formula & system & functional & remark & result \\
\hline
reaction tmeda* → CH3N(CH2)CH2CH2N(CH3)CH3* + H* on Al/Ni-terminated NiAl(110) & tmeda: tetramethylethylenediamine & rev-vdW-DF2 & - & C–H distance in the transition state, breaking bond 1.54 Å; magnitude of the imaginary vibrational wavenumber at the saddle point, slab kept rigid 1025 cm^-1; q_Bader(ads) at the TS -0.54 e; ZPE(TS) − ZPE(reactant state) -0.16 eV \\
amorphous phase of In-Ga-Zn-O with 5:1:3 cation stoichiometry & O atom (bonded to 1 In, 1 Ga and 1 Zn; 2.48 Å from the defect) at interstitial H (charge -1; as H on metal; nearest metals In at 1.9 Å, In at 2.1 Å, Ga at 2.2 Å, Zn at 3.0 Å and Zn at 3.1 Å) & DFT-r2SCAN & not checked against measurements; a learned potential made the glass; usually not the lowest form at this charge; without the cell's charged background, about 0.2 eV higher per unit of positive charge; with the core hole its sign may differ & initial-state contribution to the O 1s binding energy shift from the average over O atoms in the defect-free film -0.35 eV; O 1s binding energy shift in the initial-state approximation, relative to the same atom without the defect -0.32 eV \\